Simulation summary

Compound	Space group	Case	Method	Remark	Result	observed
Pb2BiNbO6	C2/m	-	DFT (LDA)	-	formation energy -1.96 eV/atom	-
In3AlP2As2	Cmm2	-	DFT-HSE06	-	density 4.746 g/cm³; mean distance to the nearest neighbour 2.481 Å; lattice constant a 8.310 Å; lattice constant b 8.339 Å; lattice constant c 5.890 Å; mean distance from the Al site to its 4 nearest neighbours 2.438 Å	-
BaPbBr	R-3m	-	rev-vdW-DF2	-	bulk modulus 28 GPa	-
α-tetrathiafulvalene (C6H4S4)	-	+1.5% biaxial strain in the (001) plane, other dimensions held	r²SCANh	-	calculated band gap 2.16 eV	-
Cr2Rh2CoNi	Pm	-	PET-OMat-S (machine-learned potential)	without LO-TO splitting	highest zone-center phonon frequency 274 cm-1	-
F	Fmmm	-	PET-MAD-S 1.6+D3(BJ) (machine-learned potential)	-	volume 14.8 Å³/atom	-
CrCu2	I4/mmm	-	MS2	not the ground state; doubtful	volume 11.1 Å³/atom	-
K2Cd2STeSe	Cm	+0.75% biaxial strain in the (001) plane	PBE0	-	calculated band gap 2.84 eV	-
C6H6Se4	P21	at 0.5 GPa	rVV10	-	volume 13.4 Å³/atom	-
KCd2BO3F2	R32	-	DFT-PBEsol	without LO-TO splitting	highest zone-center phonon frequency 1245 cm-1	-
AsOI	P-1	-	rVV10	-	hole mass (harmonic mean over directions) 1.351 m_e	-
Ga	Pa-3	-	HSE03	doubtful	density of states within about 0.2 eV of the Fermi level 0.372 states/eV per atom	-
XeF2	I4/mmm	+1.5% uniaxial strain along [001]	mBEEF	-	calculated smallest direct gap 3.738 eV	-
ZrAu3	Pmmn	-3% biaxial strain in the (010) plane	DFT-PBEsol	-	volume 17.5 Å³/atom	-
MgCdBeSnS4	I-4	-	DFT-HSE06	-	volume 22.8 Å³/atom	-
BeCd5S6	P3m1	-	DFT-PBEsol	-	mean electron effective mass 0.15 m_e	-
2H-NbS2	-	+1.5% uniaxial strain along [1-100]	rSCAN	-	calculated band gap 0.00 eV	unstrained NbS2 (2H, P63/mmc): band gap 0 eV (a metal, no gap)
LiYI4	P2_1/m	-	MN12-SX	-	calculated band gap 2.20 eV	-
In4Sn4Bi3Sb	P-43m	at 1.5 GPa	PET-OMat-S (machine-learned potential)	-	volume 33.4 Å³/atom	-
SrCrF6	Fm-3m	-	DFT (LDA)	-	density of states within about 0.2 eV of the Fermi level 0.966 states/eV per atom; spin polarisation near the Fermi level 100 %; largest spin moment on one atom 1.566 μB	-
NbCr4Al3	P4/mmm	-	rVV10	-	net magnetic moment 1.05 μB/atom	-
CuNbO3	P2_1/c	+2% biaxial strain in the (001) plane	DFT-HSE06	-	onset of strong absorption (10 per μm) 2.317 eV; reflectance at 589 nm 28.91 %; refractive index at 589 nm 3.324; extinction coefficient at 589 nm 0.083; refractive index at 193 nm 2.602; extinction coefficient at 193 nm 1.266	-
Zr2Rh	I4/mmm	-	rSCAN	doubtful: it includes the strain energy of another functional's geometry	formation energy -0.60 eV/atom	-
Ti6TlInN2	P4/mmm	-	DFT-r2SCAN	-	lattice constant a 4.233 Å; lattice constant c 8.231 Å; density 7.143 g/cm³; mean distance to the nearest neighbour 2.258 Å	-